[r²SCAN] hexagonal Pt6GeSi2 (P-6, hexagonal), +3% isotropic strain within the (0001) plane: cell length a = 6.731 Å, c-axis length = 3.449 Å, mass per unit volume = 15.94 g/cm³, average nearest-neighbor distance ⟨dNN⟩ = 2.489 Å, d_min(Si–first shell) = 2.451 Å, largest Si–ligand distance in the first coordination shell = 2.657 Å
[LDA] Mg2TiGeO6 (R3): cell length a = 4.973 Å, c-axis length = 13.61 Å, mass per unit volume = 4.531 g/cm³, average nearest-neighbor distance ⟨dNN⟩ = 1.889 Å, d_min(Mg–first shell) = 2.015 Å, largest Mg–ligand distance in the first coordination shell = 2.145 Å